Task: estimate the r²SCAN result for Tl$_3$TaTe$_4$ (space group I$\bar{4}$3m).
Answer: electron effective mass 0.58 electron masses

Q: What does GLLB-SC give for Ga$_2$SiTe (space group I$\bar{4}$2d) (remark: doubtful)?
A: The electron effective mass is 0.17 electron masses.

Task: estimate the HSE result for Mg4STe3 (space group Cm).
Answer: electron effective mass 0.23 electron masses

Q: What does r²SCAN give for NaAlSnSe$_4$ (space group I$\bar{4}$) (remark: doubtful)?
A: The electron effective mass is 0.37 electron masses.